Calculated properties

La6P3S2Sb in C2/m by r2SCAN+rVV10 -> hyperbolic window width 0.00 eV, mean interband ε″ (800–2500 nm) 1.7
AuNTi3 in Cmcm by DFT-r2SCAN -> hyperbolic window width 0.00 eV, mean interband ε″ (800–2500 nm) 35
Ag3Ga4Mg2 in C2/m by DFT-r2SCAN -> hyperbolic window width 0.00 eV, mean interband ε″ (800–2500 nm) 64
La2PdZn4Al3 in P-4m2 by DFT-r2SCAN -> hyperbolic window width 0.00 eV, mean interband ε″ (800–2500 nm) 39
CaCu3Si2 in C2/m by DFT-r2SCAN -> hyperbolic window width 0.00 eV, mean interband ε″ (800–2500 nm) 31
GaIrPdSnSr in P4/nmm by DFT-r2SCAN -> hyperbolic window width 0.00 eV, mean interband ε″ (800–2500 nm) 39
Ga2MgPd2 in P4/mbm by DFT-r2SCAN -> hyperbolic window width 0.00 eV, mean interband ε″ (800–2500 nm) 27
Cu3Ga2Y in P63/mmc by DFT-r2SCAN -> hyperbolic window width 0.00 eV, mean interband ε″ (800–2500 nm) 36
Al4Au4Mg3 in Immm by DFT-r2SCAN -> hyperbolic window width 0.00 eV, mean interband ε″ (800–2500 nm) 52
Ag2Al2Ba in I4/mmm by DFT-r2SCAN -> hyperbolic window width 0.00 eV, mean interband ε″ (800–2500 nm) 27
AgAu3La4 in Pm by DFT-r2SCAN -> hyperbolic window width 0.00 eV, mean interband ε″ (800–2500 nm) 43
As2CaCu2 in I4/mmm by DFT-r2SCAN -> hyperbolic window width 0.00 eV, mean interband ε″ (800–2500 nm) 20